DFT results

Hf2ZrS4Te2 in C2/m, sheet, 2 layers
functional: r²SCAN+D3(BJ)
mean nearest-neighbor separation: 2.613 Å
height difference Δz between the highest and lowest atoms: 10.23 Å
average layer-to-layer distance: 6.485 Å

PtAu, (110) film, about 12 Å thick ({100} on the underlying cubic axes), with Ag for the outermost Au
functional: DFT (PBE)
mean nearest-neighbor separation: 2.805 Å
height difference Δz between the highest and lowest atoms: 10.26 Å
distance from a substituent to the closest unsubstituted atom of the slab: 2.906 Å